First-principles data

r2SCAN meta-GGA predicts that Ir3Rh2Sr2B4 (space group No. 12) has a magnetic moment per atom of 0.00 μB/atom. r²SCAN+rVV10 predicts that SnCrSe2 (space group No. 63) has a magnetic moment per atom of 0.00 μB/atom. r2SCAN meta-GGA predicts that BeP2N4 (space group R-3) has a magnetic moment per atom of 0.00 μB/atom. r²SCAN+rVV10 predicts that PbAs3 (space group R-3m) has a magnetic moment per atom of 0.00 μB/atom. DFT (PBEsol) predicts that ordered Sr0.5Ca0.5Hg (space group No. 225) has a magnetic moment per atom of 0.00 μB/atom. r2SCAN meta-GGA gives BeZrB4 (space group No. 65) a magnetic moment per atom of 0.00 μB/atom. r2SCAN meta-GGA predicts that CaCoSi (space group P4/nmm) has a magnetic moment per atom of 0.00 μB/atom. DFT-LDA gives Bi2MgBa (space group No. 139) a magnetic moment per atom of 0.00 μB/atom.